{"formula": "reaction MoCp(CO)2(NO)(g) + 1/12 N2H4(g) → Mo(s) + 5/6 CpH(g) + 17/6 CO(g) + 7/12 N2(g) + 1/6 H2O(g)", "xc": "ωB97M(2) with measured sublimation enthalpies", "remark": "the same calculation in ωB97M-V missed its lab check", "ΔH_298K for the reaction [eV]": 0.05}
{"formula": "overall reaction WF6(g) + 6 SiH(CH3)3(g) → W(s) + 6 SiF(CH3)3(g) + 3 H2(g)", "xc": "ωB97M-V with measured sublimation enthalpies", "remark": "this method missed its lab check", "ΔH_298K for the reaction [eV]": -6.99}
{"formula": "the reaction Ni(iPr-amd)2(g) + Al(CH3)3(g) + 1/2 H2(g) → NiAl(s) + 2 CH3CH(CH3)NC(CH3)NC(CH3)CH3(g) + 3 CH4(g)", "case": "iPr-amd: N,N'-diisopropylacetamidinate", "xc": "ωB97M-V with measured sublimation enthalpies and rev-vdW-DF2's formation energy of the solid", "remark": "this method missed its lab check", "ΔH_298K for the reaction [eV]": -2.38}
{"formula": "reaction Ru(cymene)(chd)(g) + 43/3 O3(g) → Ru(s) + 16 CO2(g) + 11 H2O(g)", "case": "chd: 1,3-cyclohexadiene, cymene: p-cymene", "xc": "ωB97M(2) with measured sublimation enthalpies", "remark": "the same calculation in ωB97M-V missed its lab check", "ΔH_298K for the reaction [eV]": -118.51}
{"formula": "reaction NiCp(NO)(g) + 2 SiH2I2(g) → NiSi(s) + CpH(g) + SiI4(g) + 1/2 H2(g) + 1/2 N2(g) + H2O(g)", "xc": "ωB97M(2) with measured sublimation enthalpies and rev-vdW-DF2's formation energy of the solid", "remark": "the same calculation in ωB97M-V missed its lab check", "ΔH_298K for the reaction [eV]": -3.34}
{"formula": "reaction Co(Me-amd)2(g) + Si2H6(g) → CoSi2(s) + 2 CH3CHNCH3(g) + 2 HCN(g) + 4 H2(g)", "case": "Me-amd: N,N'-dimethylacetamidinate", "xc": "ωB97M(2) with measured sublimation enthalpies and rev-vdW-DF2's formation energy of the solid", "remark": "the same calculation in ωB97M-V missed its lab check", "ΔH_298K for the reaction [eV]": 0.11}
{"formula": "the reaction Zn(C2H5)2(g) + 1/4 [CuCl]4(g) → Cu(s) + Zn(C2H5)Cl(g) + 1/2 C2H4(g) + 1/2 C2H6(g)", "xc": "CCSD(T) with measured sublimation enthalpies", "ΔH_298K for the reaction [eV]": -0.74}
{"formula": "the reaction Ti(N(CH3)2)4(g) + Si2H6(g) → TiSi2(s) + 2 HN(CH3)2(g) + 2 CH3NCH2(g) + 3 H2(g)", "xc": "ωB97M(2) with measured sublimation enthalpies and rev-vdW-DF2's formation energy of the solid", "remark": "the same calculation in ωB97M-V missed its lab check", "ΔH_298K for the reaction [eV]": 1.37}
{"formula": "reaction Co(EtCp)2(g) + Al(CH3)3(g) → CoAl(s) + 19/9 cyclo[C(CHCH3)CHCHCHCH](g) + 11/18 H2(g) + 20/9 CH4(g)", "xc": "ωB97M-V with measured sublimation enthalpies and rev-vdW-DF2's formation energy of the solid", "remark": "this method missed its lab check", "ΔH_298K for the reaction [eV]": -0.39}
{"formula": "the reaction 1/2 [Cu(iPr-amd)]2(g) + 2 [AlH(CH3)2]2(g) → CuAl(s) + Al(iPr-amd)(CH3)2(g) + 2 Al(CH3)3(g) + 2 H2(g)", "case": "iPr-amd: N,N'-diisopropylacetamidinate", "xc": "ωB97M(2) with measured sublimation enthalpies and rev-vdW-DF2's formation energy of the solid", "remark": "the same calculation in ωB97M-V missed its lab check", "ΔH_298K for the reaction [eV]": -0.86}
{"formula": "reaction MoOCl4(g) + 3 SiH4(g) → MoSi2(s) + SiCl4(g) + 5 H2(g) + H2O(g)", "xc": "CCSD(T) with measured sublimation enthalpies and rev-vdW-DF2's formation energy of the solid", "ΔH_298K for the reaction [eV]": -6.03}
{"formula": "reaction CoCp2(g) + 5 HCHO(g) → Co(s) + 5 C2H2(g) + 5 CO(g) + 5 H2(g)", "xc": "ωB97M(2) with measured sublimation enthalpies", "remark": "the same calculation in ωB97M-V missed its lab check", "ΔH_298K for the reaction [eV]": 10.29}
{"formula": "reaction WOCl4(g) + 5/2 Si2H6(g) → WSi2(s) + 2 SiCl2(g) + SiO(g) + 15/2 H2(g)", "xc": "CCSD(T) with measured sublimation enthalpies and rev-vdW-DF2's formation energy of the solid", "ΔH_298K for the reaction [eV]": -0.15}
{"formula": "the reaction Pt(acac)2(g) + 4 chd(g) → Pt(s) + 2 Hacac(g) + 4 C6H6(g) + 3 H2(g)", "case": "Hacac: acetylacetone (enol), acac: acetylacetonate, chd: 1,3-cyclohexadiene", "xc": "ωB97M(2) with measured sublimation enthalpies", "remark": "the same calculation in ωB97M-V missed its lab check", "ΔH_298K for the reaction [eV]": -2.58}
{"formula": "the reaction Ni(CH2CHCH2)2(g) + 4 chd(g) → Ni(s) + 4 C6H6(g) + 3 C2H4(g) + 3 H2(g)", "case": "chd: 1,3-cyclohexadiene", "xc": "CCSD(T) with measured sublimation enthalpies", "ΔH_298K for the reaction [eV]": -1.07}
{"formula": "conversion of RuCl2(CO)3(g) and 5/3 Al(CH3)3(g) into RuAl(s), 2/3 AlCl3(g), 5/2 C2H6(g) and 3 CO(g)", "xc": "ωB97M(2) with measured sublimation enthalpies and rev-vdW-DF2's formation energy of the solid", "remark": "the same calculation in ωB97M-V missed its lab check", "ΔH_298K for the reaction [eV]": -3.20}